Crystal; Symmetry; Method; Mass per unit volume [g/cc]; Decomposition energy ΔE_d (compound minus competing phases) [meV atom⁻¹]
(HBr)2(SBr2); C2; rev-vdW-DF2; 2.95; 81